Calculations on Nb self-diffusion along the Σ3 (112)[1-10] symmetric tilt grain boundary in bcc Nb with GGA-PBEsol (remark: the same calculation in r2SCAN missed its lab check; may depend on the cell's width) yield a minimum activation energy over directions, referenced to bulk diffusion of -0.33 eV. With RPBE, we obtain for Si diffusion along the coincidence interface of Mo(110) with Ta-terminated WC-type TaN(0001) (matched at 15:14 surface cells, rotated by 0.4°, TaN strained by 1.4% and -0.7%) (remark: the same calculation in r2SCAN missed its lab check; an idealized interface; may depend on the cell's width) a minimum activation energy over directions, referenced to bulk diffusion of -0.04 eV and an Ea,gb(min) − Ea,bulk + ΔE_seg of -0.40 eV. With RPBE, we obtain for Cl diffusion along the Σ7 (321)[-111] symmetric tilt grain boundary in fcc Cu (remark: the same calculation in r2SCAN missed its lab check; may depend on the cell's width) a minimum activation energy over directions, referenced to bulk diffusion of -0.38 eV and an Ea,gb(min) − Ea,bulk + ΔE_seg of -1.29 eV. Calculations on Mo diffusion along the coincidence interface of Ru(0001) with O-terminated α-quartz SiO2(0001) (matched at 13:4 surface cells, rotated by 13.9°, SiO2 strained by -0.9% and -0.9%) with GGA-PBEsol (remark: the same calculation in r2SCAN missed its lab check; an idealized interface; metastable, as the host can rebuild around the defect; a lower path may exist) yield a minimum activation energy over directions, referenced to bulk diffusion of -2.01 eV and an Ea,gb(min) − Ea,bulk + ΔE_seg of -3.16 eV. With RPBE, we obtain for F diffusion along the coincidence interface of Cu(111) with N-terminated WC-type TaN(0001) (matched at 4:3 surface cells, rotated by 30°, TaN strained by -0.6% and -0.6%) (remark: the same calculation in r2SCAN missed its lab check; an idealized interface; some host atoms leave their sites in the lowest form) a minimum activation energy over directions, referenced to bulk diffusion of -0.33 eV and an Ea,gb(min) − Ea,bulk + ΔE_seg of -1.01 eV. Calculations on F diffusion along the coincidence interface of Ir(111) with Ta-terminated WC-type TaN(0001) (matched at 16:13 surface cells, rotated by 13.9°, TaN strained by 2.7% and 2.7%) with GGA-PBEsol (remark: the same calculation in r2SCAN missed its lab check; an idealized interface; metastable, as the host can rebuild around the defect) yield a minimum activation energy over directions, referenced to bulk diffusion of 0.27 eV and an Ea,gb(min) − Ea,bulk + ΔE_seg of -3.84 eV.